{"formula": "Ag₃Bi₃ZrS₈", "sg": "#166", "case": "neutral antisite Ag on the Bi sublattice, vs. pure elements, 30 atoms/cell", "xc": "r2SCAN", "defect formation enthalpy ΔH_f [eV]": 1.54}
{"formula": "hexagonal titanium diboride", "case": "Ti-site Li, 1 of 8 replaced", "xc": "r2SCAN", "a-axis length [Å]": 3.020, "c [Å]": 3.237, "average distance from the dopant site to its 12 nearest neighbors [Å]": 2.383, "ΔV_atom/V_atom [%]": 0.122}
{"formula": "Ti₃Pd₄", "sg": "#148", "case": "neutral antisite Ti on the Pd sublattice (14-fold site), calculated in a cell of 28 atoms", "xc": "LDA", "N(E) within ~0.4 eV of E_F [states/eV per atom]": 1.190}
{"formula": "Pd2AuGa2", "sg": "P4/mbm", "case": "Zn substituting for Au, 1 in 6", "xc": "r2SCAN", "a-axis length [Å]": 7.149, "c [Å]": 2.999, "average distance from the dopant site to its 14 nearest neighbors [Å]": 2.943, "ΔV_atom/V_atom [%]": -0.294}